{"compound": "Li2InPb", "space_group": "Fm-3m", "method": "DFT-LDA", "calculated band gap [eV]": 0.00}
{"compound": "SrRuN2", "space_group": "P4/nmm", "system": "on the lattice of SrSnN2", "method": "r2SCAN meta-GGA", "calculated band gap [eV]": 0.00}
{"compound": "Cu2InGaO4", "space_group": "P-3m1", "method": "PBE+U", "calculated band gap [eV]": 0.83}
{"compound": "WMoTe4", "system": "2D sheet", "method": "rev-vdW-DF2", "calculated band gap [eV]": 1.11}
{"compound": "copper indium oxide", "space_group": "Cmc21", "system": "at a pressure of 2.5 GPa", "method": "GGA-PBEsol", "calculated band gap [eV]": 0.00}
{"compound": "WGeSi", "space_group": "I4mm", "method": "GGA-PBE", "calculated band gap [eV]": 0.00}
{"compound": "Au2Pb", "space_group": "Fd-3m", "system": "under biaxial strain of -2% in the (001) plane", "method": "GGA-PBE", "calculated band gap [eV]": 0.00, "measured": "unstrained Au2Pb (Fd-3m): band gap = 0 eV (a metal, no gap)"}
{"compound": "HfTaS2Se2", "space_group": "Pm", "system": "under biaxial strain of +3% in the (100) plane", "method": "PBE+D3(BJ)", "calculated band gap [eV]": 0.00}